Calculated properties

Crystal & Symmetry & System & Theory & Remark & Result & experimental value \\
\hline
ordered HfSe$_{1.5}$Te$_{0.5}$ & C2/m & neutral vacant Se site (site 2 of 3), 24-atom host supercell & r2SCAN+D3(BJ) & - & mean radial displacement of the defect's first coordination shell (positive outward) 0.013 Å; maximum host-atom displacement 0.055 Å & - \\
Zr$_4$Ag$_3$ (100) surface & I4/mmm & film 5.0 angstroms in thickness & hybrid DFT (HSE06) & - & density of electronic states g(E) within roughly 0.2 eV on either side of the Fermi level 0.966 states/eV per atom & - \\
TiV$_2$Si$_6$ (001) surface & C222 & film 6.4 angstroms in thickness & DFT-LDA & - & magnetic moment 0.22 μ_B/atom & - \\
Sr$_2$Pd$_2$Bi$_3$ & - & (100)-cut slab, film thickness ~11 Å, plane indexed on the ordered lattice, As replacing the outermost Bi atoms & DFT (PBEsol) & doubtful & density of electronic states g(E) within roughly 0.2 eV on either side of the Fermi level 0.290 states/eV per atom & - \\
chalcopyrite CuInS2 & I-42d & Ni substituting for In, 1 in 10 & hybrid DFT (HSE06) & - & computed largest energy gap near the Fermi level 0.558 eV; computed gap between the highest occupied and lowest unoccupied levels 0.558 eV; net spin magnetic moment per cell 3 μ_B; maximum atom-resolved spin moment 1.600 μ_B & undoped CuInS2 (chalcopyrite, I-42d): band gap 1.53 eV \\
HfSSe & C2/m & sheet, 2 layers & HSE06+D3(BJ) & - & computed direct band gap 1.533 eV; reciprocal of the direction-averaged inverse hole effective mass 0.210 m₀ & - \\
TiCuAl$_4$ & I4/mmm & Ge-for-Al substitution, 25% Ge substitution & r2SCAN-L & - & density of electronic states g(E) within roughly 0.4 eV on either side of the Fermi level 0.493 states/eV per atom & - \\
La$_3$Bi$_2$Se & - & (10$\bar{1}$0)-cut slab, film thickness ~12 Å, plane indexed on the ordered lattice, Sb replacing the outermost Bi atoms & DFT-LDA & - & computed electronic band gap 0.00 eV & - \\
Ag$_2$CuAl$_2$ & R3m & Ni-for-Cu substitution, on 1 of 7 sublattice sites & DFT (r2SCAN) & - & a-axis length 2.860 Å; unit-cell parameter c 32.80 Å; ⟨d⟩ from the doped site to its 12 NNs 2.713 Å; relative change in mean atomic volume -0.293 % & - \\
SrHfO3 & Pnma & Bi substituting for Hf, 1 in 8 & DFT-LDA & doubtful: it includes the strain energy of another functional's geometry & ΔE$_{sub}$ 9.41 eV & - \\
HfTaTi2Se8 & Cm & - & r2SCAN+D3(BJ) & - & heat of formation -1.26 eV/atom & - \\
trirutile NiTa$_2$O$_6$ & - & Cr-for-Ni substitution, on 1 of 4 sublattice sites & DFT (r2SCAN) & doubtful: the moment doesn't fit the electron count, so bands are partly filled on this k-mesh & net spin magnetic moment per cell 8.665 μ_B; maximum atom-resolved spin moment 3.004 μ_B & - \\
Y$_3$Sc$_3$IrTe$_2$ & P31m & neutral N in an interstitial position, 27-atom host supercell & hybrid DFT (HSE06) & - & density of electronic states g(E) within roughly 0.4 eV on either side of the Fermi level 0.553 states/eV per atom & - \\
Ga$_8$N$_2$As$_3$PSb$_2$ & C2 & - & DFT (r2SCAN) & - & heat of formation -0.31 eV/atom & - \\
ScGaAl & Pnma & - & hybrid DFT (HSE06) & doubtful: it includes the strain energy of another functional's geometry & heat of formation -0.59 eV/atom & - \\
GdP$_5$ (001) surface & P2$_1$/m & film 15.5 angstroms in thickness & hybrid DFT (HSE06) & doubtful: the cells may differ in a second way, such as a distortion that only some of them made, so their differences needn't come from the stated change & magnetic moment 1.17 μ_B/atom & - \\
Sn$_3$S$_2$Se$_4$ & C2/m & two-dimensional structure, 1-layer slab & r2SCAN+D3(BJ) & - & computed electronic band gap 1.21 eV & - \\
Sc2FeAu & P4/mmm & neutral Fe vacancy, 32-atom cell & DFT (PBEsol) & - & density of electronic states g(E) within roughly 0.4 eV on either side of the Fermi level 0.635 states/eV per atom & - \\
Fe3Pd3PtNi2 & Cm & - & OFR2 & - & density of electronic states g(E) within roughly 0.4 eV on either side of the Fermi level 0.817 states/eV per atom; spin polarisation near the Fermi level -59.87 %; maximum atom-resolved spin moment 3.171 μ_B & - \\
ordered Hf$_{0.5}$Zr$_{0.5}$AsS (100) surface & Imm2 & film 7.1 angstroms in thickness & optB88-vdW & - & density of electronic states g(E) within roughly 0.2 eV on either side of the Fermi level 0.299 states/eV per atom & - \\
MgLa$_2$Ge$_2$ & P4/mbm & neutral La self-interstitial, supercell size: 30 atoms, reference: pure elements & rev-vdW-DF2 & doubtful: it includes the strain energy of another functional's geometry & defect formation energy 2.17 eV & - \\
Sc2SiSe & Cmcm & (010) surface, 10.4 Å film & MS0 & - & density of electronic states g(E) within roughly 0.2 eV on either side of the Fermi level 0.423 states/eV per atom & - \\
PtPd$_3$Se$_8$ & C2/m & - & rev-vdW-DF2 & - & heat of formation -0.31 eV/atom & - \\
BaRu$_2$BP & I4mm & neutral Ru on the P site, supercell size: 25 atoms, reference: pure elements & DFT (r2SCAN) & - & defect formation energy 5.79 eV & - \\
Sr$_2$PdCu$_3$Sn$_4$ & P$\bar{4}$m2 & - & rVV10 & - & density of electronic states g(E) within roughly 0.4 eV on either side of the Fermi level 0.446 states/eV per atom & - \\
KRuO3 & P21/c & - & r2SCAN+D3(BJ)-ATM & doubtful & reciprocal of the direction-averaged inverse hole effective mass 5.167 m₀ & - \\
AuAl & P4/nmm & - & DFT-LDA & doubtful: it includes the strain energy of another functional's geometry & heat of formation -0.44 eV/atom & AuAl (phase not stated): formation enthalpy -77.4 kJ/mol, or -0.401 eV/atom (assumed ordered) \\
Y$_8$Sb$_3$Te$_4$ & C2/m & Se-for-Te substitution (site 3 of 3), on 1 of 8 sublattice sites & r2SCAN+SOC & - & density of electronic states g(E) within roughly 0.4 eV on either side of the Fermi level 0.461 states/eV per atom & - \\
Zr$_4$IrGa & P4/mcc & neutral Zr on the Ir site, supercell size: 24 atoms, reference: pure elements & hybrid DFT (HSE06) & doubtful: it includes the strain energy of another functional's geometry & defect formation energy 3.54 eV & - \\
MnAg$_3$Se$_4$ & I$\bar{4}$2m & Fe-for-Mn substitution, on 1 of 4 sublattice sites & DFT (r2SCAN) & - & density of electronic states g(E) within roughly 0.4 eV on either side of the Fermi level 0.577 states/eV per atom; spin polarisation near the Fermi level 41.62 %; net spin magnetic moment per cell 9.478 μ_B; maximum atom-resolved spin moment 3.492 μ_B & - \\
CaMg$_8$Al$_4$ & C2/m & neutral Ca on the Al site, 26-atom host supercell & hybrid DFT (HSE06) & - & density of electronic states g(E) within roughly 0.4 eV on either side of the Fermi level 0.354 states/eV per atom & - \\
CaAg4Sb & F-43m & - & DFT (r2SCAN) & - & density of electronic states g(E) within roughly 0.4 eV on either side of the Fermi level 0.361 states/eV per atom & - \\